Simulation summary

Task: estimate the PBE result for rock-salt silicon carbide (space group Fm-3m) (remark: doubtful: it includes the strain energy of another functional's geometry).
Answer: ΔE (vs. P3m1 phase) 739.6 meV/atom